- Hf4GeC2P (P-6m2): r2SCAN-L DOS near EF (about ±0.2 eV) 0.305 states/eV per atom
- ZrRhPtIn (I-4m2, no. 119): HSE12s DOS near EF (about ±0.2 eV) 0.126 states/eV per atom
- ZrTi2Ru3 (P4/mmm, no. 123): WC DOS near EF (about ±0.2 eV) 0.281 states/eV per atom
- Ta2NbWO6 (R3, no. 146): TM DOS near EF (about ±0.2 eV) 0.605 states/eV per atom